* Sb2O3F3 in R32: DFT (r2SCAN) width of the transparency window above the lowest plasmon 1.76 eV, width of the photon-energy range with indefinite permittivity 0.20 eV, CIELAB chroma 49, CIELAB L* 34, a* value 41, b* color value (+ yellow, − blue) 28
* ZnLa₂O₂ in I4/mmm: DFT (r2SCAN) width of the transparency window above the lowest plasmon 0.00 eV, width of the photon-energy range with indefinite permittivity 0.08 eV, CIELAB chroma 15, CIELAB L* 56, a* value -13, b* color value (+ yellow, − blue) 7
* ZrMg₂S₃ in P3̄m1: r2SCAN+rVV10 width of the transparency window above the lowest plasmon 0.00 eV, width of the photon-energy range with indefinite permittivity 1.16 eV, CIELAB chroma 20, CIELAB L* 47, a* value 19, b* color value (+ yellow, − blue) 6
* Zr₂Li₂N₃ in R3̄m: r2SCAN+rVV10 width of the transparency window above the lowest plasmon 0.20 eV, width of the photon-energy range with indefinite permittivity 1.13 eV, CIELAB chroma 19, CIELAB L* 68, a* value -6, b* color value (+ yellow, − blue) 18
* Ti₃CaN₄ in P6₃/mmc: DFT (r2SCAN) width of the transparency window above the lowest plasmon 0.00 eV, width of the photon-energy range with indefinite permittivity 0.13 eV, CIELAB chroma 10, CIELAB L* 49, a* value 5, b* color value (+ yellow, − blue) -9
* Ba₂C₃ in I4̄3d: DFT (r2SCAN) width of the transparency window above the lowest plasmon 0.52 eV, width of the photon-energy range with indefinite permittivity 0.00 eV, CIELAB chroma 44, CIELAB L* 32, a* value 44, b* color value (+ yellow, − blue) -2
* rutile NbO₂: DFT (r2SCAN) width of the transparency window above the lowest plasmon 0.72 eV, width of the photon-energy range with indefinite permittivity 1.36 eV, CIELAB chroma 4, CIELAB L* 65, a* value 0.00, b* color value (+ yellow, − blue) 4
* PdPt2Al6 in P-3m1: DFT (r2SCAN) width of the transparency window above the lowest plasmon 0.00 eV, width of the photon-energy range with indefinite permittivity 0.00 eV, CIELAB chroma 22, CIELAB L* 94, a* value -6, b* color value (+ yellow, − blue) 21
* PtCs₈ in I4/m: DFT (r2SCAN) width of the transparency window above the lowest plasmon 0.00 eV, width of the photon-energy range with indefinite permittivity 0.00 eV, CIELAB chroma 21, CIELAB L* 38, a* value 20, b* color value (+ yellow, − blue) -7
* Ge₅Te₆Cl₈ in P3̄: r2SCAN+rVV10 width of the transparency window above the lowest plasmon 0.00 eV, width of the photon-energy range with indefinite permittivity 0.85 eV, CIELAB chroma 7, CIELAB L* 59, a* value -7, b* color value (+ yellow, − blue) 0.0
* NdCa₃O₄ in Pm3̄m: DFT (r2SCAN) width of the transparency window above the lowest plasmon 3.12 eV, width of the photon-energy range with indefinite permittivity 0.00 eV, CIELAB chroma 102, CIELAB L* 66, a* value 25, b* color value (+ yellow, − blue) 99
* IrLa₄O₇ in C2/m: DFT (r2SCAN) width of the transparency window above the lowest plasmon 0.67 eV, width of the photon-energy range with indefinite permittivity 1.19 eV, CIELAB chroma 3, CIELAB L* 46, a* value -2, b* color value (+ yellow, − blue) -3
* NaSc2S3 in P-3m1: r2SCAN+rVV10 width of the transparency window above the lowest plasmon 0.00 eV, width of the photon-energy range with indefinite permittivity 0.79 eV, CIELAB chroma 23, CIELAB L* 39, a* value 6, b* color value (+ yellow, − blue) -23
* SrBi2Ti2Nb2O12 in P-4m2: DFT (r2SCAN) width of the transparency window above the lowest plasmon 0.00 eV, width of the photon-energy range with indefinite permittivity 0.00 eV, CIELAB chroma 18, CIELAB L* 33, a* value 1, b* color value (+ yellow, − blue) -18
* Bi₂CaSr₆F₁₀ in I4/mmm: DFT (r2SCAN) width of the transparency window above the lowest plasmon 1.73 eV, width of the photon-energy range with indefinite permittivity 1.97 eV, CIELAB chroma 72, CIELAB L* 69, a* value 17, b* color value (+ yellow, − blue) 70
* AlCu₄Li₂Si in P4/mmm: DFT (r2SCAN) width of the transparency window above the lowest plasmon 0.00 eV, width of the photon-energy range with indefinite permittivity 0.00 eV, CIELAB chroma 32, CIELAB L* 75, a* value 28, b* color value (+ yellow, − blue) 15
* GaPtMg₂ in F4̄3m: DFT (r2SCAN) width of the transparency window above the lowest plasmon 0.00 eV, width of the photon-energy range with indefinite permittivity 0.00 eV, CIELAB chroma 6, CIELAB L* 72, a* value -5, b* color value (+ yellow, − blue) -3
* orthorhombic perovskite NbSrO₃: DFT (r2SCAN) width of the transparency window above the lowest plasmon 2.72 eV, width of the photon-energy range with indefinite permittivity 0.00 eV, CIELAB chroma 87, CIELAB L* 62, a* value 50, b* color value (+ yellow, − blue) 72
* Li3CaHf8Zr4N16 in I4/mmm: DFT (r2SCAN) width of the transparency window above the lowest plasmon 0.20 eV, width of the photon-energy range with indefinite permittivity 0.00 eV, CIELAB chroma 13, CIELAB L* 39, a* value -4, b* color value (+ yellow, − blue) -12
* K12WO6 in P21/c: DFT (r2SCAN) width of the transparency window above the lowest plasmon 2.11 eV, width of the photon-energy range with indefinite permittivity 0.16 eV, CIELAB chroma 102, CIELAB L* 73, a* value 23, b* color value (+ yellow, − blue) 99
* Pb₂S₃ in R3̄m: DFT (r2SCAN) width of the transparency window above the lowest plasmon 0.00 eV, width of the photon-energy range with indefinite permittivity 0.00 eV, CIELAB chroma 45, CIELAB L* 80, a* value -6, b* color value (+ yellow, − blue) 45
* GaPdO₂ in R3̄m: DFT (r2SCAN) width of the transparency window above the lowest plasmon 0.27 eV, width of the photon-energy range with indefinite permittivity 0.87 eV, CIELAB chroma 6, CIELAB L* 62, a* value 3, b* color value (+ yellow, − blue) -5
* Y5ZrN4F4 in P2/m: r2SCAN+D4 width of the transparency window above the lowest plasmon 0.99 eV, width of the photon-energy range with indefinite permittivity 1.42 eV, CIELAB chroma 8, CIELAB L* 72, a* value -5, b* color value (+ yellow, − blue) 6
* Mg2GaTi9N12 in P-3m1: DFT (r2SCAN) width of the transparency window above the lowest plasmon 0.00 eV, width of the photon-energy range with indefinite permittivity 0.00 eV, CIELAB chroma 21, CIELAB L* 48, a* value 16, b* color value (+ yellow, − blue) -14
* Ruddlesden–Popper V₃Sr₄O₁₀: DFT (r2SCAN) width of the transparency window above the lowest plasmon 1.35 eV, width of the photon-energy range with indefinite permittivity 0.14 eV, CIELAB chroma 15, CIELAB L* 44, a* value -1, b* color value (+ yellow, − blue) -15
* In₇Se₂S₇ in P3m1: r2SCAN+rVV10 width of the transparency window above the lowest plasmon 1.59 eV, width of the photon-energy range with indefinite permittivity 0.59 eV, CIELAB chroma 9, CIELAB L* 54, a* value 0.00, b* color value (+ yellow, − blue) -9
* CuYAsO in P4/nmm: DFT (r2SCAN) width of the transparency window above the lowest plasmon 0.42 eV, width of the photon-energy range with indefinite permittivity 0.66 eV, CIELAB chroma 11, CIELAB L* 52, a* value -10, b* color value (+ yellow, − blue) -5
* BiLa₂O₂ in I4/mmm: DFT (r2SCAN) width of the transparency window above the lowest plasmon 0.61 eV, width of the photon-energy range with indefinite permittivity 1.66 eV, CIELAB chroma 29, CIELAB L* 45, a* value 27, b* color value (+ yellow, − blue) -11
* LiPo₄Te₃ in Immm: DFT (r2SCAN) width of the transparency window above the lowest plasmon 0.00 eV, width of the photon-energy range with indefinite permittivity 0.00 eV, CIELAB chroma 0.0, CIELAB L* 95, a* value 0.00, b* color value (+ yellow, − blue) 0.0
* Li₃BC₂ in C2/m: DFT (r2SCAN) width of the transparency window above the lowest plasmon 0.21 eV, width of the photon-energy range with indefinite permittivity 2.43 eV, CIELAB chroma 0.0, CIELAB L* 83, a* value 0.00, b* color value (+ yellow, − blue) 0.0
* Sc₃Se₄ in Cmmm: r2SCAN+rVV10 width of the transparency window above the lowest plasmon 0.08 eV, width of the photon-energy range with indefinite permittivity 0.04 eV, CIELAB chroma 9, CIELAB L* 59, a* value -4, b* color value (+ yellow, − blue) -8
* KBaSr2Bi4O12 in P1: DFT (r2SCAN) width of the transparency window above the lowest plasmon 0.00 eV, width of the photon-energy range with indefinite permittivity 0.00 eV, CIELAB chroma 12, CIELAB L* 39, a* value -5, b* color value (+ yellow, − blue) -10